Calculations on the bond scission N₂H₄(a) → NH₂NH(a) + H(a) on Mo(110) with an ethylbenzene adlayer of 1.7 molecules/nm² (1.75 nm² cell, PhEt: ethylbenzene) with r²SCAN+rVV10//rev-vdW-DF2 (remark: not checked against measurements; the search may have missed a lower arrangement of the layer) yield a reaction energy for separately adsorbed reactants and products of -1.59 eV.

Calculations on TaBr₅* + AlH₃* -> AlH₃Br* + TaBr₄* on Al-terminated Al₃Ta (110) with RPBE//rev-vdW-DF2 (remark: this method puts whole depositions too far uphill) yield a reaction energy for separately adsorbed reactants and products of -1.05 eV.

With r²SCAN+rVV10//rev-vdW-DF2, we obtain for CCHCC(ads) → CHC(ads) + C2(ads) on W(110) (remark: not checked against measurements) a reaction energy for separately adsorbed reactants and products of -1.62 eV.

With rev-vdW-DF2 on r²SCAN+rVV10 geometries, we obtain for the reaction Si-O + NH3 → Si-NH2 + H-O of one molecule with one Si-O bond in organosilica glass (SiCOH) with Si:CH3 = 3:1 (model composition Si₃₀C₁₀O₅₅H₃₀) (at one 1.63 Å bond picked for a low product, with the attacked Si bonded to 3 O and 1 C, and the leaving O to 2 Si at an angle of 151° to the bond) (remark: the same calculation in r2SCAN+rVV10 missed its lab check on reaction energies; the glass is a bond-switching model) an energy change on reaction, starting from the free gas and the gas-free glass (negative when favoured) of -0.20 eV.

With RPBE//rev-vdW-DF2, we obtain for scission of surface-bound CCHCHCCHC into surface-bound CHCCHCHC and a carbon adatom on Ir(111) (remark: not checked against measurements) a reaction energy for separately adsorbed reactants and products of 0.21 eV.

With r²SCAN+rVV10//rev-vdW-DF2, we obtain for N₂H₄* → NH₂NH* + H* on Cp-precovered Ru(0001) (1.9 Cp/nm²) (1.59 nm² cell) (remark: not checked against measurements) a reaction energy for separately adsorbed reactants and products of -0.90 eV.

With rev-vdW-DF2, we obtain for the reaction CH3CHCH2* → CH2CHCH2* + H* on Rh(111) precovered with 4.0 CH3C per nm² (1.01 nm² cell) (remark: not checked against measurements) a reaction energy for separately adsorbed reactants and products of -0.47 eV.

With RPBE//r²SCAN+rVV10, we obtain for the etch step (*Ge)2SiF2 + F2(g) → (*Ge)SiF3 + *GeF (F2 breaking the Si-Ge back bond; once the site has reacted with 1 F2; Ge in place of three of the site's Si neighbours) on F-terminated Si(100)-(2×1), one F per dimer atom (1.18 nm² cell) (remark: not checked against measurements; a ligand bridges two atoms, which the equation doesn't show) a ΔE from the separated reactants to the product of -5.86 eV.